First-principles data

A surface Hf atom (bonded to 6 O, and to Cl of the adsorbate; 1.3 Å below the adsorbate-free surface's top heavy atom) beside reacted GeCl4 (split into Cl3Ge (on O) and Cl (on Hf)) on amorphous HfO2 with 6.7 OH per nm² (coverage 0.84 per nm²) was studied in HSE06 ΔSCF on r²SCAN+rVV10 geometries (remark: its lab check passed, but had no case like this; one small patch, and a learned potential made the glass; its calibration, in a metal, may not carry over; other products may be lower; less sure for a transition metal in a compound), where its Hf 4f7/2 binding energy (referenced to the vacuum level of the adsorbate-free surface, calibrated to one measured line) equals 21.44 eV.